tetragonal Hf2Pd (I4/mmm) was studied in PBEsol, where its bulk resistivity × MFP, basal plane equals 12.13 10⁻¹⁶ Ω m² and its ρλ along the c-axis equals 12.28 10⁻¹⁶ Ω m².

B2 TiRu (Pm-3m) (+1% biaxial strain parallel to (001)) was studied in PBE, where its bulk resistivity × MFP, basal plane equals 14.91 10⁻¹⁶ Ω m², its ρλ along the c-axis equals 14.66 10⁻¹⁶ Ω m², its energy relative to the unstrained structure equals 4.050 meV atom⁻¹ and its mean in-plane stress (negative in compression) equals 4.430 GPa.

Within r2SCAN, α-titanium (P6_3/mmc) is found to have a bulk resistivity × MFP, basal plane of 12.93 10⁻¹⁶ Ω m² and a ρλ along the c-axis of 10.45 10⁻¹⁶ Ω m².

Within PBEsol, tetragonal diplatinum silicide (I4/mmm) (+3% biaxial strain in (001), no Poisson relaxation) is found to have a bulk resistivity × MFP, basal plane of 17.06 10⁻¹⁶ Ω m², a ρλ along the c-axis of 6.638 10⁻¹⁶ Ω m², an energy relative to the unstrained structure of 43.19 meV atom⁻¹ and a mean in-plane stress (negative in compression) of 13.83 GPa.

Ti2VC3 (I4/mmm) was studied in PBEsol, where its bulk resistivity × MFP, basal plane equals 11.82 10⁻¹⁶ Ω m², its ρλ along the c-axis equals 11.28 10⁻¹⁶ Ω m², its Poisson's ratio (Voigt–Reuss–Hill average) equals 0.212, its longitudinal wave speed c_L in a polycrystal equals 10.22 km/s, its v_t (polycrystal) equals 6.179 km/s and its Debye characteristic temperature from elastic data equals 960.9 K.

Within PBEsol, rock-salt TiN (Fm-3m) (+2.4% uniaxial strain along [111]) is found to have a bulk resistivity × MFP, basal plane of 5.848 10⁻¹⁶ Ω m², a ρλ along the c-axis of 6.322 10⁻¹⁶ Ω m², an energy relative to the unstrained structure of 6.863 meV atom⁻¹ and a uniaxial stress (tension positive) of 9.998 GPa.

Within r2SCAN, YGa2 (P6/mmm) is found to have a bulk resistivity × MFP, basal plane of 14.36 10⁻¹⁶ Ω m² and a ρλ along the c-axis of 18.65 10⁻¹⁶ Ω m².

Within r2SCAN, AuCu3-type YPt3 (+2% biaxial strain parallel to (001)) is found to have a bulk resistivity × MFP, basal plane of 11.53 10⁻¹⁶ Ω m², a ρλ along the c-axis of 11.10 10⁻¹⁶ Ω m², an energy relative to the unstrained structure of 9.771 meV atom⁻¹ and a mean in-plane stress (negative in compression) of 4.380 GPa.

AlB2-type vanadium diboride was studied in r2SCAN, where its bulk resistivity × MFP, basal plane equals 7.945 10⁻¹⁶ Ω m² and its ρλ along the c-axis equals 6.137 10⁻¹⁶ Ω m².

Ag (Fm-3m) (+1.5% biaxial strain in the (001) plane) was studied in r2SCAN, where its bulk resistivity × MFP, basal plane equals 8.486 10⁻¹⁶ Ω m² and its ρλ along the c-axis equals 8.565 10⁻¹⁶ Ω m².

Within r2SCAN, tetragonal yttrium dicarbide (under 3 GPa pressure) is found to have a bulk resistivity × MFP, basal plane of 12.17 10⁻¹⁶ Ω m² and a ρλ along the c-axis of 7.938 10⁻¹⁶ Ω m².

Within optB88-vdW, L10 titanium monoaluminide is found to have a bulk resistivity × MFP, basal plane of 8.172 10⁻¹⁶ Ω m² and a ρλ along the c-axis of 10.80 10⁻¹⁶ Ω m².

Within PBE, tetragonal tin monoarsenide (I4mm) is found to have a bulk resistivity × MFP, basal plane of 9.500 10⁻¹⁶ Ω m² and a ρλ along the c-axis of 82.01 10⁻¹⁶ Ω m².

NbP (P-6m2) was studied in r2SCAN, where its bulk resistivity × MFP, basal plane equals 54.02 10⁻¹⁶ Ω m² and its ρλ along the c-axis equals 32.88 10⁻¹⁶ Ω m².

D022 titanium trialuminide was studied in r2SCAN, where its bulk resistivity × MFP, basal plane equals 14.02 10⁻¹⁶ Ω m² and its ρλ along the c-axis equals 15.27 10⁻¹⁶ Ω m².

hexagonal SrAlSi (P-6m2) was studied in PBE, where its bulk resistivity × MFP, basal plane equals 16.43 10⁻¹⁶ Ω m² and its ρλ along the c-axis equals 26.47 10⁻¹⁶ Ω m².

trigonal TiAgAl2 (P3m1) was studied in LDA, where its bulk resistivity × MFP, basal plane equals 9.774 10⁻¹⁶ Ω m² and its ρλ along the c-axis equals 13.96 10⁻¹⁶ Ω m².

AlB2-type yttrium diboride was studied in r2SCAN, where its bulk resistivity × MFP, basal plane equals 11.19 10⁻¹⁶ Ω m² and its ρλ along the c-axis equals 15.07 10⁻¹⁶ Ω m².

face-centered cubic palladium (-3% biaxial strain parallel to (001)) was studied in PBE+SOC, where its bulk resistivity × MFP, basal plane equals 4.002 10⁻¹⁶ Ω m² and its ρλ along the c-axis equals 4.292 10⁻¹⁶ Ω m².

hcp Cd (P63/mmc) (+0.8% uniaxial strain along [0001]) was studied in PBEsol, where its bulk resistivity × MFP, basal plane equals 12.27 10⁻¹⁶ Ω m² and its ρλ along the c-axis equals 11.72 10⁻¹⁶ Ω m².

cubic copper (Fm-3m) (under uniaxial strain of +2% in the [111] direction) was studied in PBE+D3, where its bulk resistivity × MFP, basal plane equals 6.576 10⁻¹⁶ Ω m², its ρλ along the c-axis equals 6.636 10⁻¹⁶ Ω m², its energy relative to the unstrained structure equals 2.656 meV atom⁻¹ and its uniaxial stress (tension positive) equals 3.939 GPa.

rock salt hafnium(III) nitride (Fm-3m) (under uniaxial strain of +2% in the [001] direction) was studied in optB86b-vdW, where its bulk resistivity × MFP, basal plane equals 6.504 10⁻¹⁶ Ω m², its ρλ along the c-axis equals 6.906 10⁻¹⁶ Ω m², its energy relative to the unstrained structure equals 7.608 meV atom⁻¹ and its uniaxial stress (tension positive) equals 10.58 GPa.

Within PBEsol, tetragonal CuAl (P4/mmm) is found to have a bulk resistivity × MFP, basal plane of 9.734 10⁻¹⁶ Ω m² and a ρλ along the c-axis of 6.861 10⁻¹⁶ Ω m².

rhombohedral Ti2CN (R3m) was studied in r2SCAN, where its bulk resistivity × MFP, basal plane equals 13.12 10⁻¹⁶ Ω m² and its ρλ along the c-axis equals 12.73 10⁻¹⁶ Ω m².